tetragonal O3SrTi, Mn on the Ti site, charge -1, spin 2, about C1 symmetry, nucleus: O with 1 Ti at 1.93 Å, 1 Mn at 1.94 Å and 4 Sr at 2.71 to 2.79 Å, 1.94 Å from the atom with the most spin
functional: HSE06
remark: some of the distortion may be the host's own
principal ¹⁷O hyperfine value (smallest in size): -0.93 MHz
principal ¹⁷O hyperfine value (middle in size): -1.21 MHz
principal ¹⁷O hyperfine value (largest in size): 2.96 MHz
core-polarization part of the isotropic ¹⁷O hyperfine coupling: 0.05 MHz

monoclinic Ga2O3, pair made of Mg on the Ga site and Fe on the Ga site, charge 0, spin 2, on the Ga site with 6 O at a mean 2.00 Å and the Ga site with 6 O at a mean 2.00 Å, about C1 symmetry, nucleus: O with 1 Fe at 1.79 Å, 1 Ga at 1.88 Å and 1 Mg at 2.13 Å, 1.79 Å from the atom with the most spin
functional: HSE06
principal ¹⁷O hyperfine value (smallest in size): 4.47 MHz
principal ¹⁷O hyperfine value (middle in size): -10.7 MHz
principal ¹⁷O hyperfine value (largest in size): -17.3 MHz
core-polarization part of the isotropic ¹⁷O hyperfine coupling: 1.80 MHz

periclase (MgO), pair made of Sc on the Mg site and B on the Mg site, charge +1, spin 1/2, about Cs symmetry, nucleus: O with 1 B at 1.53 Å and 5 Mg at 2.09 to 2.40 Å, 1.53 Å from the atom with the most spin, mean of 2 alike
functional: HSE06
principal ¹⁷O hyperfine value (smallest in size): -52.5 MHz
principal ¹⁷O hyperfine value (middle in size): -52.9 MHz
principal ¹⁷O hyperfine value (largest in size): -70.7 MHz
core-polarization part of the isotropic ¹⁷O hyperfine coupling: 2.87 MHz

m-O2Zr, pair made of Y on the Zr site and Y on the Zr site, charge -1, spin 1/2, about C1 symmetry, nucleus: O with 1 Zr at 2.12 Å and 2 Y at 2.27 to 2.34 Å, with the most spin
functional: HSE06
remark: this charge is never the stable one
principal ¹⁷O hyperfine value (smallest in size): 83.3 MHz
principal ¹⁷O hyperfine value (middle in size): 83.4 MHz
principal ¹⁷O hyperfine value (largest in size): -288 MHz
core-polarization part of the isotropic ¹⁷O hyperfine coupling: 104 MHz

alpha-Al2O3, pair made of La on the Al site and Ga on the Al site, charge +2, spin 1, about C1 symmetry, nucleus: O with 4 Al at 1.85 to 2.00 Å, 2.51 Å from the atom with the most spin
functional: HSE06
principal ¹⁷O hyperfine value (smallest in size): 0.83 MHz
principal ¹⁷O hyperfine value (middle in size): 0.88 MHz
principal ¹⁷O hyperfine value (largest in size): -13.4 MHz
core-polarization part of the isotropic ¹⁷O hyperfine coupling: 3.85 MHz

alpha-quartz SiO2 (P3221), Sn on Si's site next to interstitial Na, charge 0, spin 1/2, about C1 symmetry, nucleus: O with 1 Si at 1.59 Å and 1 Sn at 1.99 Å, 1.99 Å from the atom with the most spin
functional: HSE06
principal ¹⁷O hyperfine value (smallest in size): -71.2 MHz
principal ¹⁷O hyperfine value (middle in size): -71.4 MHz
principal ¹⁷O hyperfine value (largest in size): -154 MHz
core-polarization part of the isotropic ¹⁷O hyperfine coupling: 22.1 MHz

rutile O2Sn, pair made of Zn on the Sn site and Al on the Sn site, charge -2, spin 1/2, about Cs symmetry, nucleus: O with 1 Al at 2.01 Å and 1 Sn at 2.15 Å, with the most spin
functional: HSE06
principal ¹⁷O hyperfine value (smallest in size): 80.6 MHz
principal ¹⁷O hyperfine value (middle in size): 83.8 MHz
principal ¹⁷O hyperfine value (largest in size): -319 MHz
core-polarization part of the isotropic ¹⁷O hyperfine coupling: 115 MHz

monoclinic HfO2 (No. 14), pair made of Sn on the Hf site and F on the O site, charge 0, spin 1/2, on the O site with 3 Hf at a mean 2.08 Å, about C1 symmetry, nucleus: O with 2 Hf at 2.04 to 2.06 Å and 1 Sn at 2.15 Å, 2.15 Å from the atom with the most spin
functional: HSE06
remark: this charge is never the stable one
principal ¹⁷O hyperfine value (smallest in size): -26.4 MHz
principal ¹⁷O hyperfine value (middle in size): -26.6 MHz
principal ¹⁷O hyperfine value (largest in size): -53.0 MHz
core-polarization part of the isotropic ¹⁷O hyperfine coupling: 6.81 MHz

wurtzite ZnO (P63mc), Li on Zn's site next to a vacancy of O, charge 0, spin 1/2, about Cs symmetry, nucleus: O with 4 Zn at 1.95 to 1.99 Å, 1.95 Å from the atom with the most spin, mean of 2 alike
functional: HSE06
remark: this charge is never the stable one
principal ¹⁷O hyperfine value (smallest in size): -16.5 MHz
principal ¹⁷O hyperfine value (middle in size): -16.6 MHz
principal ¹⁷O hyperfine value (largest in size): -27.8 MHz
core-polarization part of the isotropic ¹⁷O hyperfine coupling: 2.71 MHz

C (Fd-3m), N on C's site next to O on C's site, charge 0, spin 1/2, about Cs symmetry, nucleus: O with 2 C at 1.39 Å, part of the defect, 2.01 Å from the atom with the most spin
functional: HSE06
principal ¹⁷O hyperfine value (smallest in size): -199 MHz
principal ¹⁷O hyperfine value (middle in size): -200 MHz
principal ¹⁷O hyperfine value (largest in size): -244 MHz
core-polarization part of the isotropic ¹⁷O hyperfine coupling: 8.44 MHz

HfZrO4 (Pc), Ta on Hf's site next to interstitial H, polar orthorhombic phase, Hf and Zr in alternate (001) planes, charge -1, spin 1/2, about C1 symmetry, nucleus: O with 1 Ta at 2.12 Å, 2 Zr at 2.19 to 2.23 Å and 1 Hf at 2.26 Å, 2.12 Å from the atom with the most spin
functional: HSE06
principal ¹⁷O hyperfine value (smallest in size): 4.43 MHz
principal ¹⁷O hyperfine value (middle in size): 5.97 MHz
principal ¹⁷O hyperfine value (largest in size): -8.26 MHz
core-polarization part of the isotropic ¹⁷O hyperfine coupling: 1.96 MHz

sinoite (N2OSi2), vanadium on the Si site, charge -2, spin 3/2, about C1 symmetry, nucleus: O with 1 Si at 1.57 Å and 1 V at 1.92 Å, 1.92 Å from the atom with the most spin
functional: HSE06
principal ¹⁷O hyperfine value (smallest in size): 1.03 MHz
principal ¹⁷O hyperfine value (middle in size): 4.11 MHz
principal ¹⁷O hyperfine value (largest in size): 5.26 MHz
core-polarization part of the isotropic ¹⁷O hyperfine coupling: 0.23 MHz

cubic O3Y2 (No. 206), pair made of Zr on the Y site and Hf on the Y site, charge +1, spin 1/2, on the Y site with 6 O at a mean 2.28 Å and the Y site with 6 O at a mean 2.28 Å, about C1 symmetry, nucleus: O with 1 Zr at 2.26 Å and 3 Y at 2.28 to 2.36 Å, 2.26 Å from the atom with the most spin
functional: HSE06
principal ¹⁷O hyperfine value (smallest in size): -11.5 MHz
principal ¹⁷O hyperfine value (middle in size): -11.6 MHz
principal ¹⁷O hyperfine value (largest in size): -16.0 MHz
core-polarization part of the isotropic ¹⁷O hyperfine coupling: 0.73 MHz

quartz-type GeO2, Mg on the Ge site, charge -1, spin 1/2, about C2 symmetry, nucleus: O with 2 Ge at 1.74 to 1.75 Å, 2.93 Å from the atom with the most spin, mean of 2 alike
functional: HSE06
principal ¹⁷O hyperfine value (smallest in size): 4.46 MHz
principal ¹⁷O hyperfine value (middle in size): 4.51 MHz
principal ¹⁷O hyperfine value (largest in size): -5.78 MHz
core-polarization part of the isotropic ¹⁷O hyperfine coupling: 2.78 MHz

HfSiO4 (I41/amd), Si on Hf's site next to Y on Hf's site, charge -2, spin 1/2, about C1 symmetry, nucleus: O with 2 Si at 1.65 to 1.74 Å and 1 Y at 2.32 Å, 1.74 Å from the atom with the most spin
functional: HSE06
principal ¹⁷O hyperfine value (smallest in size): -21.5 MHz
principal ¹⁷O hyperfine value (middle in size): -21.7 MHz
principal ¹⁷O hyperfine value (largest in size): -44.4 MHz
core-polarization part of the isotropic ¹⁷O hyperfine coupling: 5.46 MHz